Calculated properties

triclinic Ir1 Nb4 Rh5 in P-1, triclinic by r2SCAN → permittivity at 633 nm (ε1) 1.7, permittivity at 633 nm (ε2) 33
cubic Ga1 N1 Ti3 in Pm-3m, cubic by r2SCAN → permittivity at 633 nm (ε1) 16, permittivity at 633 nm (ε2) 19